DFT results

With RPBE, we obtain for atomic N adsorbed on TiN(111), with a full layer of NH in the places of the next N (surface coverage 1.08 /nm²) (remark: an idealized termination; a bond of the surface opens) a closest bonding distance of adsorbate N to surface Ti of 2.02 Å.